Simulation summary

GeSiC (P3m1), (11-20) surface, 6.6 Å film by PBE => vacuum work function 4.27 eV
Co2NiSi6 (Immm), (100) surface, 3.8 Å film by PBE => vacuum work function 4.70 eV
cubic chromium monosilicide (P2$_{1}$3), (0 0 1) face, 6.8 Å film by r2SCAN (remark: doubtful) => vacuum work function 4.40 eV; vs measured: CrSi (P213): work function 3.47 eV (298 K)
TiGeSi (F222), (110) surface, 4.2 Å film by r2SCAN => vacuum work function 3.88 eV
gallium monosulfide, neutral vacant gallium site in a sheet, 36-atom cell by LDA (remark: doubtful) => vacuum work function 6.36 eV
monoclinic bismuth antimonide (P2/c), (0 0 1) face, 9.6 Å film by PBEsol => vacuum work function 4.32 eV
rocksalt yttrium monosulphide, (0 0 1) face, 16.4 Å film by PBEsol => vacuum work function 2.45 eV
TaWN2 (Imm2), (100) surface, 5.8 Å film by PBE => vacuum work function 4.48 eV
CaF2-type cobalt disilicide, (1 1 0) face, 5.6 Å film by PBE => vacuum work function 4.71 eV; vs measured: CoSi2 (Fm-3m): work function 4.62 eV (polycrystal)
rhombohedral CuScAsCl (R3m), ultrathin sheet, 1 layer by LDA (remark: doubtful) => vacuum work function 3.89 eV
rhombohedral TaSiC$_{2}$ (R3m), (11-20) face, 9.6 Å film by RPBE => vacuum work function 3.83 eV
Ru (Fm-3m), (311) surface, 4.6 Å film by optB88-vdW => vacuum work function 4.96 eV; vs measured: Ru (hexagonal close packed, P63/mmc): work function 4.71 eV